DFT results

SrCa3Ge2 (Pmc21), (110) surface, 12.8 Å film | HSEsol+SOC | calculated smallest direct gap 0.517 eV
La2Fe2Al2C (C2/m), (010) surface, 8.4 Å film | HSE06 (remark: doubtful: it includes the strain energy of another functional's geometry) | surface energy 1.7 J/m2
Hf4MnRh3 (P4/mmm), (110) surface, 11.4 Å film | r2SCAN | work function 4.2 eV
orthorhombic LaTaO4, Gd_Ta, 1 in 4 | PBEsol | substitution energy 3.2 eV
ScCuOS (100) surface (P4/nmm), 3.6 Å film | r²SCAN+D3(BJ)-ATM | electron affinity 3.2 eV
TiAl3 (I4/mmm), Pt substituting for Al (site 4 of 5), 8.33% Pt | HISS | density of states within about 0.4 eV of the Fermi level 0.351 states/eV per atom
CsB2TaO6 (Pmn21), S_O (site 1 of 4), 1 in 24 | HSE06 | lattice constant a 7.476 Å | lattice constant b 4.250 Å | lattice constant c 9.763 Å | mean distance from the doped site to its 2 nearest neighbours 2.445 Å | change in volume per atom 5.838 %
BaTb2PdO5 (barium terbium palladium oxide) (P4/mbm) | PBEsol | magnetic moment 1.3 μB/atom
Ni4BC (I422) | PBEsol+DMFT | largest lasting moment of a d shell in the paramagnet 0.055 μB | largest instantaneous moment of a d shell 1.043 μB | mass enhancement of the quasiparticles 1.331
Y2PtSi3 (P6/mmm), Co substituting for Pt, 1 in 4 | HSEsol | density of states within about 0.4 eV of the Fermi level 0.284 states/eV per atom
Fe4Co3Pd (I4/mmm) | r2SCAN (remark: doubtful: it relaxed to a cell whose proportions differ from the given one's by over 8%) | elastic constant C13 173.2 GPa | elastic constant C33 226.7 GPa | elastic constant C44 125.4 GPa | largest spin moment on one atom 3.169 μB | Poisson's ratio (Hill average) 0.328 | longitudinal speed of sound in a polycrystal 5.716 km/s
Ta-Ru-Ni-Pt compound TaRuNiPt (Pmmm) | MACE-MPA-0 (machine-learned potential) | volume 14 Å³/atom
Ti5Ge (titanium germanide) (Cmmm), (100)-oriented surface, 7.8 Å film | HSE06 (remark: doubtful: it includes the strain energy of another functional's geometry) | surface energy 1.8 J/m2
Ta-Ni-In compound TaNi6In (P4/mmm), Ag_Ni (next to 2 In, 8 Ni and 2 Ta), 1 in 24 | HSE06 | density of states within about 0.4 eV of the Fermi level 0.263 states/eV per atom
HfZrTi2As2 (hafnium zirconium titanium arsenide) (Cmcm) | PET-MAD-S 1.6 (machine-learned potential) | shear modulus (Hill average) 60.07 GPa | Young's modulus (Hill average) 155.2 GPa | Poisson's ratio (Hill average) 0.292 | longitudinal speed of sound in a polycrystal 5.007 km/s | transverse speed of sound in a polycrystal 2.715 km/s | elastic Debye temperature 347.4 K
HfTiSSe3 (C2/m), sheet, 2 layers | HSE06+D3 | calculated band gap 0.6 eV